{"formula": "MnTiI6", "sg": "R3", "case": "sheet, 2 layers", "xc": "rev-vdW-DF2", "avg. NN distance rNN [Å]": 2.766, "geometric thickness (center to center of the outermost atoms) [Å]": 9.771, "avg. interlayer spacing [Å]": 6.557}
{"formula": "Mn₂PdNi", "case": "(110) thin film, approximately 8 Å thick, indexed in the ordered unit cell, with Co on the outermost Mn sites", "xc": "DFT-PBEsol", "avg. NN distance rNN [Å]": 2.419, "geometric thickness (center to center of the outermost atoms) [Å]": 6.190, "first-neighbor distance from a substitutional site to the film's host atoms [Å]": 2.330}
{"formula": "Bi₂Sb₄Se₆Te₃", "sg": "C2/m", "case": "2D slab, 2 monolayers", "xc": "PBE+D3(BJ)", "avg. NN distance rNN [Å]": 2.871, "geometric thickness (center to center of the outermost atoms) [Å]": 16.93, "avg. interlayer spacing [Å]": 9.657}
{"formula": "indium gallium zinc oxide(11-20) surface", "sg": "R3m", "case": "5.0 Å thick film", "xc": "DFT-PBEsol", "avg. NN distance rNN [Å]": 1.936, "slab thickness between the outermost nuclei [Å]": 3.554, "shortest interatomic distance d_min [Å]": 1.839}
{"formula": "cubic niobium(IV) carbide(001) surface", "case": "9.0 Å thick film", "xc": "DFT-PBE", "avg. NN distance rNN [Å]": 2.142, "slab thickness between the outermost nuclei [Å]": 6.789, "shortest interatomic distance d_min [Å]": 2.048}
{"formula": "Cs2YAgF6", "sg": "Fm-3m", "case": "(110) surface, 10.0 Å film", "xc": "DFT-r2SCAN", "avg. NN distance rNN [Å]": 2.358, "slab thickness between the outermost nuclei [Å]": 9.121, "shortest interatomic distance d_min [Å]": 2.094}
{"formula": "Ti₂RuAl(110) surface", "sg": "P4/mmm", "case": "4.4 Å thick film", "xc": "DFT-PBEsol", "avg. NN distance rNN [Å]": 2.545, "slab thickness between the outermost nuclei [Å]": 2.711, "shortest interatomic distance d_min [Å]": 2.472}
{"formula": "Sr₄Bi₂O(100) surface", "sg": "I4/mmm", "case": "10.1 Å thick film", "xc": "DFT-PBE", "avg. NN distance rNN [Å]": 2.888, "slab thickness between the outermost nuclei [Å]": 8.099, "shortest interatomic distance d_min [Å]": 2.489}
{"formula": "KLaPdO₃(100) surface", "sg": "C2/m", "case": "13.0 Å thick film", "xc": "DFT-PBE", "avg. NN distance rNN [Å]": 2.235, "slab thickness between the outermost nuclei [Å]": 10.76, "shortest interatomic distance d_min [Å]": 2.015}
{"formula": "NiTi₂(111) surface", "sg": "Fm-3m", "case": "10.0 Å thick film", "xc": "DFT-PBEsol", "avg. NN distance rNN [Å]": 2.479, "slab thickness between the outermost nuclei [Å]": 8.184, "shortest interatomic distance d_min [Å]": 2.472}
{"formula": "MgNiO₂(10-10) surface", "sg": "R-3m", "case": "5.2 Å thick film", "xc": "DFT-PBE", "avg. NN distance rNN [Å]": 1.957, "slab thickness between the outermost nuclei [Å]": 5.807, "shortest interatomic distance d_min [Å]": 1.897}
{"formula": "InGaS₃(10-10) surface", "sg": "R32", "case": "5.6 Å thick film", "xc": "DFT-PBE", "avg. NN distance rNN [Å]": 2.325, "slab thickness between the outermost nuclei [Å]": 6.570, "shortest interatomic distance d_min [Å]": 2.177}